{"formula": "silicon carbide", "sg": "F-43m", "case": "recoiling C atom, primary knock-on atom with 4 bonds to Si, directed along [-0.2 -1 -0.57], 29° from head-on with a bonded neighbor, aimed 0.9 Å wide of the Si atom 1.6 Å ahead, 184-atom system at 0 K", "xc": "r2SCAN molecular dynamics", "farthest excursion of the struck atom (after a recoil of 88.7 eV) [Å]": 7.58}
{"formula": "WSe2", "case": "recoiling W atom, 2H polytype, bonded to 6 Se, 150-atom cell at 0 K, at r2SCAN+rVV10's lattice, kicked about 3° off the line of one of its bonds, away from that neighbour, 42° from pointing at a bonded neighbour, 47° from the c axis, on a line that passes 1.4 Å from the Se atom 3.9 Å ahead", "xc": "r2SCAN molecular dynamics", "farthest excursion of the struck atom (after a recoil of 24.8 eV) [Å]": 3.66}